DFT results

According to HSE06 hybrid DFT, a (100) film of Rb2CdF2Cl2 (about 9 Å thick (on the ordered crystal's own axes), with Hg for the outermost Cd) has an electron affinity χ of 2.1 eV.

At the AM05 level, a tetragonal CsKPdH4(100) slab in I-4m2, no. 119 (6.1 Å film) shows an electron affinity χ of 0.9 eV.

At the r2SCAN meta-GGA level, a tetragonal NaAg2AsO4(100) slab in I-42m, no. 121 (12.3 Å film) shows an electron affinity χ of 5.1 eV.

According to HSE06 hybrid DFT, a sheet of CoAlCl6 has an electron affinity χ of 4.9 eV.

At the HSE06 hybrid DFT level, a monoclinic CsZnInP2(100) slab in C2/m, no. 12 (13.3 Å film) shows an electron affinity χ of 2.5 eV.

According to PBEsol+D3(BJ), a trigonal ordered InP0.75As0.25(11-20) slab in P3m1, no. 156 (6.3 Å film) has an electron affinity χ of 4.2 eV.

According to r2SCAN meta-GGA, the (010) surface of AgInZrTe3 in P21/m (10.2 Å film) has an electron affinity χ of 4.7 eV.

According to BEEF-vdW, a rhombohedral CsLiTlBi(11-20) slab in R3m, no. 160 (7.3 Å film) has an electron affinity χ of 2.8 eV.

At the DFT (PBEsol) level, the (100) surface of Ra2TeF2 in I4/mmm (4.4 Å film) shows an electron affinity χ of 1.7 eV.

According to HISS, a tetragonal calcium tungstate(100) slab in I41/amd, no. 141 (7.4 Å film) has an electron affinity χ of 2.4 eV.

According to vdW-DF-cx, a sheet of In3GaTe3Se (remark: doubtful) has an electron affinity χ of 4.6 eV.

At the HSE06 hybrid DFT level, a (010) slab of Ca2PbSnO6 (about 12 Å thick (on the ordered crystal's own axes), with S for the outermost O) shows an electron affinity χ of 5.4 eV.

According to DFT (PBEsol), a rhombohedral RbScS2(11-20) slab in R-3m, no. 166 (7.6 Å film) has an electron affinity χ of 2.4 eV.

According to SG4, a rhombohedral ordered Cs0.2Rb0.8I(11-20) slab in R-3m, no. 166 (10.4 Å film) has an electron affinity χ of 1.6 eV.

At the DFT (PBEsol) level, the (11-20) surface of InBiTe2 in R3m (6.6 Å film) shows an electron affinity χ of 4.0 eV.

According to r2SCAN meta-GGA, a rhombohedral NaAcPo2(11-20) slab in R-3m, no. 166 (12.0 Å film) has an electron affinity χ of 2.8 eV.